crystal  functional  calculated bandgap of GaGeTe [eV]  calculated bandgap of SnO [eV]
SnO/GaGeTe van der Waals heterostructure  HSE06 with r2SCAN's spin-orbit shift  1.58  3.96